{"formula": "one Mn adatom at the triangular-microfaceted B step of the Rh(111) surface", "xc": "DFT-PBEsol", "remark": "the same calculation in r2SCAN+rVV10 missed its lab check on metal adatoms", "adatom binding energy at the foot of the step, relative to the free atom (negative if bound) [eV]": -4.738}